Calculated properties

Within PET-OMat-S (machine-learned potential), Ti2CoAl3 (P63/mmc) is found to have a volume per atom of 14.9 Å^3/atom.

Within DFT (LDA), B4P3As (R3m) is found to have a directionally averaged hole effective mass (harmonic mean) of 0.282 m_e.

Within MACE-MPA-0 (machine-learned potential), YLuTi2O6 (P-3m1) is found to have a volume per atom of 12.7 Å^3/atom.

Within PET-OMat-S (machine-learned potential), Ru2CuAl2Ga (I4/mmm) is found to have a lowest zone-centre optic mode frequency (negative when imaginary) of 63.86 cm⁻¹.

Rh3Zn2Sb (P-3m1) was studied in hybrid DFT (HSE06), where its theoretical energy band gap equals 0.00 eV.

Within DFT (r2SCAN), W3AgO8 (C2/m) (keeping the Cr3AgO8 lattice) is found to have a theoretical energy band gap of 0.00 eV.

Within TM, SnGeSTe (Pm) (+3% uniaxial deformation along [010], cell otherwise fixed) is found to have a directionally averaged hole effective mass (harmonic mean) of 0.277 m_e.

Within BEEF-vdW, LiMnAsO (Pmma) is found to have a volume per atom of 14.5 Å^3/atom.

PbNi2F6 (P-31m) was studied in AM05, where its net magnetization equals 0.44 μB/atom.

AuSO4 (I-4) was studied in revTPSS (remark: doubtful: a missing or small moment may come from starting with too little spin, or none), where its theoretical energy band gap equals 0.00 eV.

Within DFT (PBEsol), V3AuN (Pm-3m) is found to have a N(E) within ~0.4 eV of EF of 1.001 states/eV per atom.

Y2Mn3NiSi4 (P-4m2) was studied in SevenNet-l3i5 (machine-learned potential), where its stiffness matrix element C44 equals 66.45 GPa, its ν (Hill average) equals 0.288, its isotropic aggregate VP equals 6.061 km s⁻¹, its transverse sound velocity vt of the polycrystalline aggregate equals 3.308 km s⁻¹ and its θD from elastic constants equals 439.8 K.

Within r²SCAN+D4, BaAlAsPO8 (P3m1) (shear strain of +5.4% between the [1-100] and [0001] directions) is found to have a N(E) within ~0.4 eV of EF of 0.511 states/eV per atom.

AlMo8 (I4/mmm) was studied in DFT (r2SCAN), where its stiffness matrix element C33 equals 454.3 GPa, its stiffness matrix element C44 equals 102.8 GPa, its ν (Hill average) equals 0.302, its isotropic aggregate VP equals 6.489 km s⁻¹, its transverse sound velocity vt of the polycrystalline aggregate equals 3.458 km s⁻¹ and its θD from elastic constants equals 461.2 K.

hexagonal close-packed Mo was studied in EAM (force field) (remark: doubtful: it relaxed to a cell whose proportions differ from the given one's by over 8%), where its energy relative to the body-centred cubic (bcc) structure equals 153.9 meV per atom.

Within HSE06@PBE, a sheet of PbI2 (-1% biaxial strain in its plane) is found to have a conduction band minimum below the vacuum level of 3.59 eV.

Mo2RhCu5 (Amm2) was studied in DFT (PBEsol), where its formation energy per atom equals 0.24 eV atom⁻¹.

LiYbAu2P2 (P-3m1) was studied in DFT (LDA) (remark: doubtful: differences from other cells or methods may come from unequal k-meshes, smearings or other settings), where its N(E) within ~0.2 eV of EF equals 0.083 states/eV per atom.

Ba2IrAu (R3m) (biaxially strained by +2.4% in the (0001) plane) was studied in DFT (r2SCAN) (remark: doubtful), where its energy relative to the unstrained structure equals 11.37 meV per atom.

SnPt2STe4Se (Cm) was studied in r²SCAN+D3(BJ), where its N(E) within ~0.2 eV of EF equals 0.156 states/eV per atom.

Ca2Ir4InGe3 (P-4m2) was studied in HISS, where its N(E) within ~0.2 eV of EF equals 0.306 states/eV per atom.

Within hybrid DFT (HSE06), CuAgB2Se4 (I-4) is found to have a volume per atom of 18.1 Å^3/atom.

Within DFT (r2SCAN), W5Si3 (I4/mcm) (+0.8% biaxial strain in the (110) plane) is found to have a N(E) within ~0.4 eV of EF of 0.547 states/eV per atom, an energy relative to the unstrained structure of 3.068 meV per atom and an average in-plane stress (tensile positive) of 4.113 GPa.

Within DFT (r2SCAN), Ca2ZnSeO6 (R-3) is found to have a volume per atom of 11.0 Å^3/atom.